- (-111)-oriented monoclinic HfO2 after surface hydroxylation (2.3 × 10¹⁴ terminal and 2.3 × 10¹⁴ bridging OH groups/cm²), surface Hf atom (bonded to 6 O, and to N of the adsorbate; 1.8 Å below the adsorbate-free surface's top heavy atom) beside intact adsorbed HNEtMe, coverage 0.76 × 10¹⁴ cm⁻²: r²SCAN on r²SCAN+rVV10 geometries ground-state Bader charge of Hf 2.65 e, QTAIM charge of Hf in the presence of the core hole, including the hole's charge 2.77 e